Simulation summary

formula, space group, system, method, result
AgSbTeO₆, P3̄1c, calculated at 300 K, r2SCAN meta-GGA, phonon frequency below which 50% of the heat is carried for a grain size of 100 nm 118 cm⁻¹; phonon frequency below which 90% of the heat is carried for a grain size of 100 nm 303 cm⁻¹
Pb₃Zr₂TiO₉, Cm, -, r2SCAN meta-GGA, maximum polar-mode LO frequency ωLO 777 cm⁻¹